Simulation summary

| Formula | Space group | Method | Magnetic moment [Bohr magnetons per atom] |
|---|---|---|---|
| rhombohedral Na3CaCrRe3B8P16 | R3m, No. 160 | HSE06 hybrid DFT | 0.0 |